First-principles data

compound, space group, case, theory, result, lab value
W2Sn2Se7Te, No. 156, -, GGA-PBE, electronic density of states near the Fermi level (within about 0.4 eV) 0.288 states/eV per atom, -
Pb3Ti2SnO9, No. 8, -, r²SCAN, volume per atom 13 A^3/atom, -
Pb2SSe, R-3m, -, LDA, volume per atom 26 A^3/atom, -
K2AgCl3, No. 164, -, LDA, heat of formation -1.6 eV per atom, -
Ga4As3Sb, No. 160, (0001) plane strained biaxially by -2.4%, PET-OMAD-S (machine-learned potential), strain energy 11.72 meV atom⁻¹; average in-plane stress (σxx + σyy)/2 (tensile > 0) -3.347 GPa, -
WN (tungsten mononitride), No. 186, -, GGA-PBEsol, theoretical density 16.42 g cm⁻³; mean distance to the closest neighbouring atom 2.154 Å; unit-cell edge length a 5.673 Å; unit-cell parameter c 5.741 Å; average W-site bond length (6 nearest neighbors) 2.180 Å, "WN (hexagonal, P-6m2): density = 15940 kg/m³"
NaAgClBr, R3m, -, GGA-PBEsol, incompressibility 34 GPa, -
Th2N2BrCl, No. 11, (001) plane strained biaxially by +1.5%, r2SCAN+rVV10, electron band mass 0.69 mₑ, -